| Formula | Symmetry | Functional | Remark | E_f [eV/atom] |
|---|---|---|---|---|
| MgAu6Zn5 | Immm | r2SCAN+SOC | doubtful: it includes the strain energy of another functional's geometry | -0.30 |